Computed values

α-Al2O3, Mn incorporated on the Al sublattice (Mn_Al), charge -1, spin 5/2, about C3 symmetry, nucleus: Al with 6 O at 1.85 to 1.99 Å, 3.41 Å from the atom with the most spin, mean of 3 alike / DD-PBE0 on HSE06 geometries / ²⁷Al quadrupolar coupling constant -5.49 MHz / ∫(ρ↑ − ρ↓) dV over the atom's Voronoi cell 0.002 electrons
AlN, pair made of Be incorporated on the Al sublattice and Sc incorporated on the Al sublattice (Be_Al–Sc_Al), charge 0, spin 1/2, about C1 symmetry, nucleus: Al with 4 N at 1.86 to 1.89 Å, 1.89 Å from the atom with the most spin / PBEsol on HSE06 geometries / ²⁷Al quadrupolar coupling constant 3.84 MHz / ∫(ρ↑ − ρ↓) dV over the atom's Voronoi cell 0.001 electrons